Simulation summary

H transfer from adsorbed Hacac to the Co(0001) surface to form adsorbed acetylacetonate, Hacac: acetylacetone (enol), acac: acetylacetonate | optB88-vdW//rev-vdW-DF2 (remark: not checked against measurements) | reaction energy (each species adsorbed separately) -0.68 eV
amorphous SiO2 with 4.1 OH per nm², reaction O-H* + Ru(EtCp)(dmpd) → O-Ru(EtCp)* + Hdmpd (Ru(EtCp)(dmpd) = (2,4-dimethylpentadienyl)(ethylcyclopentadienyl)ruthenium) at a full inhibitor layer of (dimethylamino)trimethylsilane (bound by SiMe3(NMe2) + H* → SiC3H9* + C2H7N; 2.8 per nm²), 1.45 nm² cell | ωB97M-V//r2SCAN+rVV10 (remark: not checked against measurements; one patch of a glass that a learned potential made; the slab has a lower form) | reaction energy (from the separated reactants to the adsorbed products) 1.32 eV | reaction energy (from the separated reactants to the separated products) 1.16 eV
amorphous Al2O3 with 7.2 OH per nm², reaction O-H* + Si2H6 → O-SiH3* + SiH4, 1.11 nm² cell | ωB97M-V//r2SCAN+rVV10 (remark: not checked against measurements; one patch of a glass that a learned potential made; other bonds change too; the slab has a lower form) | reaction energy (from the separated reactants to the adsorbed products) -1.76 eV | reaction energy (from the separated reactants to the separated products) -1.47 eV | desorption energy of the gaseous product 0.30 eV
β-Si3N4(0001) with 6.0 OH and 6.0 NH per nm², reaction O-H* + Hf(MeCp)2Me2 → O-Hf(MeCp)Me2* + MeCpH (Hf(MeCp)2Me2 = dimethylbis(methylcyclopentadienyl)hafnium), 1.50 nm² cell | r2SCAN+rVV10 (remark: not checked against measurements; the slab has a lower form) | reaction energy (from the separated reactants to the adsorbed products) -0.84 eV | reaction energy (from the separated reactants to the separated products) -0.35 eV | desorption energy of the gaseous product 0.50 eV
surface reaction NH3* + F* ⟶ NH2* + HF* on the Cu(111) slab | optB88-vdW//rev-vdW-DF2 (remark: not checked against measurements) | reaction energy (each species adsorbed separately) 0.82 eV
*COOH → *CO2 + *H over Ru(10-11) | rev-vdW-DF2 (remark: not checked against measurements) | reaction energy (each species adsorbed separately) -0.32 eV
hydroxylated m-ZrO2(-111), bridging OH coverage 4.5 nm⁻², reaction Mo(NMe2)4 → Mo(NMe2)3* + NMe2* (with further changes of bonds; Mo(NMe2)4 = tetrakis(dimethylamido)molybdenum), 1.33 nm² cell | HSE06-D3(BJ)//r2SCAN+rVV10 (remark: not checked against measurements; other bonds change too) | reaction energy (from the separated reactants to the adsorbed products) -3.25 eV
surface step ScHI2* + H* → ScI2* + H2* on the Al/Sc-terminated (111) face of Al3Sc | optB88-vdW//rev-vdW-DF2 (remark: this method puts whole depositions too far uphill) | reaction energy (each species adsorbed separately) 0.55 eV
amorphous HfO2 with 6.7 OH/nm², reaction [C2H5O]* + HfI4 → I* + [C2H5O]HfI3 at a full inhibitor layer of ethanol (bound by EtOH + OH* → C2H5O* + H2O; 5.9 per nm²), less one molecule per cell,, 1.19 nm² cell | ωB97M-V//r2SCAN+rVV10 (remark: not checked against measurements; one patch of a glass that a learned potential made) | reaction energy (from the separated reactants to the separated products) -0.63 eV
reaction Ni(dmap)* → Ni(CH3N(CH3)CH2C(CH3)O)* + H* on Ni-terminated δ-Ni2Si(100) (axes b < a < c), dmap: 1-dimethylamino-2-propoxide | r2SCAN+rVV10//rev-vdW-DF2 (remark: this method puts whole depositions too far uphill) | reaction energy (each species adsorbed separately) 0.28 eV
the reaction CH2NH* → CH2N* + H* on Al/Ir-terminated IrAl(110) | optB88-vdW//rev-vdW-DF2 (remark: not checked against measurements) | reaction energy (each species adsorbed separately) -0.29 eV
*CH3C(CH2)CH3 → *CH3C(CH2)CH2 + *H over Mo(111) | r2SCAN+rVV10//rev-vdW-DF2 (remark: not checked against measurements) | reaction energy (each species adsorbed separately) -0.46 eV
clean platinum (111) surface, reaction Ru(tmm)(CO)3 → C7H5O3Ru* + H* (by C-H scission; Ru(tmm)(CO)3 = tricarbonyl(trimethylenemethane)ruthenium), 1.07 nm² cell | rev-vdW-DF2//r2SCAN+rVV10 (remark: not checked against measurements; its electronic state is in doubt) | reaction energy (from the separated reactants to the adsorbed products) -2.88 eV
surface reaction Ir(CH2CHCH2)2(CH2CCH2)_ads → Ir(CH2CHCH2)2_ads + CH2CCH2_ads over Ir(111) | optB88-vdW//rev-vdW-DF2 (remark: this method puts whole depositions too far uphill) | reaction energy (each species adsorbed separately) -0.26 eV
hydroxylated rutile SnO2(110), with 4.7 terminal OH and 4.7 bridging OH per nm², reaction O-H* + (O)2Sn(NMe2)2* → (O)3Sn(NMe2)* + HNMe2 (later ligand exchange; following O-H* + Sn(NMe2)4 → O-Sn(NMe2)3* + HNMe2 and then O-H* + O-Sn(NMe2)3* → (O)2Sn(NMe2)2* + HNMe2; the grafted Sn is bonded to two O of the surface), 1.29 nm² cell | r2SCAN+rVV10 (remark: not checked against measurements; sensitive to the slab's thickness; the proton has already passed before the step; the starting fragment isn't quite the equation's) | reaction energy (to the separated products) 1.99 eV | reaction energy (to the separated products, at the best site found) 1.06 eV
Co native oxide surface model: wurtzite CoO(0001), 5.7 OH/nm², all bridging, reaction OH* + H2 → H* + H2O, 1.40 nm² cell | optB88-vdW//r2SCAN+rVV10 (remark: not checked against measurements; this method nearly closes the oxide's gap) | reaction energy (from the separated reactants to the adsorbed products) 0.05 eV | reaction energy (from the separated reactants to the separated products) 1.06 eV | reaction energy (from the separated reactants to the separated products, with the surface annealed) 0.64 eV | desorption energy of the gaseous product 1.01 eV
bond-breaking step that turns adsorbed AlHF2 into adsorbed AlF2 plus hydrogen adatom on Al/Co-terminated CoAl(110) | rev-vdW-DF2 (remark: this method puts whole depositions too far uphill) | reaction energy (each species adsorbed separately) -0.05 eV
otherwise unpassivated Si(001)-(2×1), reaction GeH2C4H9* → GeH2* + H* + CH2C(CH3)2(g) (β-hydride elimination; the group's β H atom goes to a surface Si atom that is three or more bonds from its site) at the two atoms of one dimer (Si-GeH2C4H9 and Si-H), 2.36 nm² cell | RPBE//r2SCAN+rVV10 (remark: not checked against measurements) | reaction energy (to the separated products) 1.35 eV
amorphous Ta3N5, reaction Ta-N + HF → Ta-F + H-N of one molecule with one Ta-N bond, at one 2.08 Å bond picked for a low transition state, with the attacked Ta bonded to 6 N, and the leaving N to 3 Ta at angles of 90° and 100° to the bond | r2SCAN on r2SCAN+rVV10 geometries (remark: the same calculation in r2SCAN+rVV10 missed its lab check on reaction energies; a learned potential made the glass; the search is unsure in glasses with a metal; the molecule falls apart with no barrier; the attacked bond doesn't fully break) | reaction energy (from the free gas and the empty glass, negative if favourable) -1.11 eV
hydroxylated β-Ga2O3(010) with a terminal-OH coverage of 5.8 per nm² and a bridging-OH coverage of 5.8 per nm², reaction O-H* + ZrCl4 → O-ZrCl3* + HCl (first ligand exchange), 1.37 nm² cell | RPBE//r2SCAN+rVV10 (remark: not checked against measurements; other bonds change too) | reaction energy (from the separated reactants to the separated products) -0.07 eV | reaction energy (from the separated reactants to the adsorbed products, before desorption) 0.02 eV | desorption energy of the gaseous product -0.08 eV
CCHCHCCHC(ads) → CCHCHC(ads) + CHC(ads) on C49-TiSi2(021) (Si termination, a < c < b) | RPBE//rev-vdW-DF2 (remark: not checked against measurements) | reaction energy (each species adsorbed separately) 0.43 eV
silicon-rich hydrogenated amorphous silicon nitride (SiN:H) with 13% H (modelled as Si52N56H16), reaction Si-N + NH3 → Si-NH2 + H-N of one molecule with one Si-N bond, at one 1.78 Å bond picked for a low transition state, with the attacked Si bonded to 3 N and 1 Si, and the leaving N to 3 Si at angles of 103° and 113° to the bond | rev-vdW-DF2 on r2SCAN+rVV10 geometries (remark: the same calculation in r2SCAN+rVV10 missed its lab check on reaction energies; the glass is a bond-switching model) | reaction energy (from the free gas and the empty glass, negative if favourable) -0.15 eV
dimerized (100) face of Si0.5Ge0.5 (2×1 reconstruction, every dimer atom singly H-terminated), reaction Ge-H* + GeH4 → Ge-GeH3* + H2, 1.22 nm² cell | optB88-vdW//r2SCAN+rVV10 (remark: not checked against measurements; one random arrangement of the alloy) | reaction energy (from the separated reactants to the adsorbed products) -0.55 eV | reaction energy (from the separated reactants to the separated products) -0.52 eV | desorption energy of the gaseous product 0.03 eV
the reaction BH2F* → BHF* + H* on W(110) | r2SCAN+rVV10//rev-vdW-DF2 (remark: not checked against measurements) | reaction energy (each species adsorbed separately) -0.49 eV